Computed values

monoclinic CsGaSe2 (C2/c, No. 15), (100) facet, 10.5 Å thick | HISS | theoretical minimum vertical band gap: 3.392 eV
monoclinic Sb2STe2 (P2/m, No. 10), 2D sheet, thickness of 3 layers | rVV10 | theoretical minimum vertical band gap: 0.244 eV
monoclinic ordered AgIn0.5Ga0.5SeTe (C2, No. 5), (100) facet, 9.3 Å thick | HSE06 (remark: doubtful: the cells may differ in a second way, such as a distortion that only some of them made, so their differences needn't come from the stated change) | theoretical minimum vertical band gap: 2.341 eV
orthorhombic Ga2BiSbO8 (Cmmm, No. 65), (010) facet, 10.0 Å thick | r²SCAN | theoretical minimum vertical band gap: 1.019 eV